Simulation summary

the gas-phase ligand exchange Rh(cod)Cp + AlH3 → RhH(cod) + AlH2Cp, cod: 1,5-cyclooctadiene
functional: ωB97X-D3(BJ)
interatomic distance R(Rh-H) of the newly created bond in the first product: 1.59 Å
MBO of the newly formed Rh–H bond in product 1: 0.89
Hirshfeld partial charge on the Rh atom of the first product: 0.26 e
r_Al–C (new bond in product 2): 2.23 Å
Mayer bond order of the new Al-C bond in the second product: 1.88
Al Hirshfeld charge (product 2): 0.40 e

amorphous Si3N4 with 4.3 NH2 and 4.3 NH per nm², reaction N-H* + RuCpEt(CO)2 → N-RuEt(CO)2* + CpH (RuCpEt(CO)2 = dicarbonyl(cyclopentadienyl)(ethyl)ruthenium) at a full inhibitor layer of acetic acid (bound by AcOH + NH2* → C2H3O2* + NH3; 4.3 per nm²), less one molecule per cell,, 1.16 nm² cell, gas at 10 Pa
functional: transition-state theory on optB88-vdW//r2SCAN+rVV10
remark: not checked against measurements; its edge-sharing tetrahedra may be unusually reactive; one patch of a glass that a learned potential made; the slab has a lower form; with estimated vibrations
log k (base 10, k in s⁻¹) for the surface reaction from the adsorbed state at 250 °C: -9.5

Mg/Ta co-substituted wurtzite AlN with cation-site fractions of 33.3% Mg and 16.7% Ta, fully relaxed, single Al24Mg16Ta8N48 SQS, single domain
functional: HSE
remark: the same calculation in r2SCAN+rVV10 missed its lab check; functionals disagree widely
substrate-clamped piezoelectric response d33,f along c: 21.16 pm/V

a Si dangling bond (backed by two N and one O) near the interface of Si4O5N2 on Si(001), 4.1 Å into the amorphous Si4O5N2 from interface 1
functional: HISS
remark: one site in one model; the same calculation in HSE06 missed its lab check
energy of the +1/0 charge transition level above the valence-band maximum of silicon: 0.05 eV

Rh (elemental rhodium), diffusion of the Au(Rh)-V(Rh) complex, path: the lowest for long-range travel
functional: r²SCAN
remark: the same calculation in PBEsol missed its lab check
lowest eigenvalue of the saddle-point elastic dipole tensor relative to the orientation-averaged ground state (positive for lattice expansion): -1.1 eV
intermediate principal component of the activation elastic dipole, saddle point minus orientation-averaged ground state (positive if it expands the crystal): 3.1 eV
ΔP_max, largest principal elastic dipole of the transition state after subtracting the orientation-averaged ground-state dipole (positive for dilatation of the crystal): 13.8 eV

MoO(C6H6) adsorbed on O-precovered Mo(110) with 10.7 O atoms per nm², surface cell area 1.12 nm²
functional: rev-vdW-DF2
remark: the layer rearranges into a higher form than its reference, and a lower one may exist; the layer has a lower arrangement that the search missed
net atoms-in-molecules (AIM) charge of the adsorbate: -0.30 e
work function change upon adsorption, ΔΦ: -1.22 eV
largest harmonic frequency of the adsorbed species: 3132 cm⁻¹

the gas-phase ligand exchange Nb(CH3)3Cl2 + Si2H6 → NbH(CH3)3Cl + SiH3SiH2Cl
functional: transition-state theory with Eckart tunneling on PW6B95-D3(BJ)//ωB97X-D3(BJ)
remark: not checked against measurements
log₁₀[k∞(100 °C)/(cm³ molec⁻¹ s⁻¹)]: -27.8
log₁₀[k∞(200 °C)/(cm³ molec⁻¹ s⁻¹)]: -25.0
log₁₀[k∞(300 °C)/(cm³ molec⁻¹ s⁻¹)]: -23.1
log₁₀[k∞(400 °C)/(cm³ molec⁻¹ s⁻¹)]: -21.7

gaseous Ti(C5Me5)(OMe), name: methoxo(pentamethylcyclopentadienyl)titanium
functional: ωB97X-D3(BJ)
Hirshfeld charge q(Ti): 0.32 e
Hirshfeld charge on the pentamethylcyclopentadienyl ligand: -0.06 e
Hirshfeld partial charge on the methoxido ligand: -0.27 e
Hirshfeld spin population ρ_spin(Ti): 1.78
Hirshfeld spin population on the pentamethylcyclopentadienyl ligand: 0.19
Hirshfeld spin pop. on OMe: 0.03

the aqueous cleavage of the Si-Ge bond of Si(GeH3)(OH)2-GeH3 (a cluster model of SiGe) by OH⁻ with N(CH3)4⁺, 3 further explicit waters, etchant at 1 mol/L, its parts already together, associative path
functional: B3LYP-D4/C-PCM
remark: this method missed its lab check; ωB97M-V's barriers for Ge and SiGe are far above those from measured etch rates
Gibbs energy change at 25 °C on going from the structure at the foot of the ωB97M-V barrier to the one at its top: 68.1 kJ/mol

gaseous MoH2F2⁻, quartet, anion of: difluorodihydridomolybdenum
functional: ωB97X-D3(BJ)
remark: a ground state's spin is unsure
ZPVE: 0.387 eV
lowest harmonic wavenumber ν̃_min: 106 cm⁻¹
highest vibrational frequency in the harmonic approximation: 1788 cm⁻¹

amorphous In-Ga-Zn-O (In:Ga:Zn = 2:1:1), 18 Ga atoms, quenched structure 6, no defects
functional: HSE06 on r2SCAN geometries
remark: such values missed their lab check; a learned potential made the glass
mean absolute ⁷¹Ga quadrupolar coupling constant C_Q over all sites: 17.6 MHz
mean absolute ⁷¹Ga quadrupolar coupling constant C_Q over the 13 sites coordinated by 4 O atoms: 18.1 MHz
mean absolute ⁷¹Ga quadrupolar coupling constant C_Q over the 5 sites coordinated by 5 O atoms: 16.2 MHz

a-InGaZnO4 model prepared by cooling at 270 K/ps, Zn atom (bonded to 5 O; 3.94 Å from the defect) at an O vacancy holding two H (charge +2; as one H on metal and a hydroxyl; the missing O was bonded to 2 Ga and 1 Zn; nearest metals Ga at 1.8 Å, Zn at 1.9 Å, Ga at 2.4 Å, In at 2.8 Å and Zn at 3.6 Å)
functional: r²SCAN
remark: not checked against measurements; a learned potential made the glass; includes a lasting rearrangement of the glass; without the cell's charged background, about 0.2 eV higher per unit of positive charge; with the core hole its sign may differ
initial-state chemical shift of the Zn 1s binding energy from its mean in the defect-free film: -0.24 eV
initial-state ΔBE(Zn 1s) vs. the same atom without the defect: 0.07 eV

OH-terminated amorphous SiO2 (4.1 OH nm⁻²), Cl atom (in Cl4HOSi2; bonded to Si; one of 4 alike) of the adsorbed product of the step O-Si(SiCl3)Cl2* + H2O → O-Si(SiCl3)Cl(OH)* + HCl (earlier: Si2Cl6 binds at O-H and loses Cl as HCl; SiCl3 = trichlorosilyl), at a coverage of 0.69/nm²
functional: r2SCAN+rVV10
remark: one small patch, and a learned potential made the glass; the surface is metastable, as it has a lower form; the product may have lower forms
bond distance R(Cl–Si): 2.03 Å
height above the topmost non-hydrogen atom of the adsorbate-free surface: 1.0 Å

amorphous SiOCN with 11% H (modelled as Si40O40N18C10H14), reaction Si-O + H2 → Si-H + H-O of one molecule with one Si-O bond, at one 1.62 Å bond picked as typical, with the attacked Si bonded to 3 O and 1 N, and the leaving O to 2 Si at an angle of 120° to the bond
functional: transition-state theory on r2SCAN+rVV10
remark: not checked against measurements; the glass is a bond-switching model; the attacked bond doesn't fully break; no tunnelling or back reaction
log₁₀(k0/s⁻¹) at 900 °C, with the zero-point term absorbed into the prefactor k0: 10.2

fragmentation of gas-phase Fe(CO)4⁺ to CO⁺ and neutral Fe(CO)3
functional: ωB97M-V//ωB97X-D3(BJ)
remark: not checked against measurements; unsure, as CCSD(T) disagrees; a ground state's spin is unsure
dissociation energy (T = 0 K): 8.52 eV

zincblende boron monophosphide, As dopant on a P site, charge state 0, 1×10²⁰ defects per cm³
functional: PBEsol (partly with r2SCAN force constants) + T-matrix and Boltzmann transport
remark: the same calculation in r2SCAN missed its lab check
mean inverse phonon lifetime at 1.5 THz from defect-induced force-constant changes alone: 0.00049 ns⁻¹
mean inverse phonon lifetime at 2 THz from defect-induced force-constant changes alone: 0.0016 ns⁻¹
mean inverse phonon lifetime at 3 THz from defect-induced force-constant changes alone: 0.0095 ns⁻¹
mean inverse phonon lifetime at 4 THz from defect-induced force-constant changes alone: 0.042 ns⁻¹
mean inverse phonon lifetime at 6 THz from defect-induced force-constant changes alone: 0.71 ns⁻¹
mean inverse phonon lifetime at 8 THz from defect-induced force-constant changes alone: 3.8 ns⁻¹